Crystal & System & Method & Remark & a_iso(⁹¹Zr) [MHz] \\
\hline
monoclinic zirconia & F–N defect pair (FO–NO), charge -1, spin 1/2, on the O site with 4 Zr at a mean 2.21 Å and the O site with 3 Zr at a mean 2.09 Å, about C1 symmetry, nucleus: Zr with 7 O at 2.06 to 2.30 Å, 5.7 Å from the atom with the most spin & r2SCAN on HSE06 geometries & hardly checked against measurements for such a metal; much of the isotropic part may be the PAW potential's error; the isotropic part is numerically unsure by about 3 MHz; the orbital term is left out, and may be large; the isotropic part lacks core polarization; in a test radical the isotropic part was over 25% off the all-electron value & -5.40 \\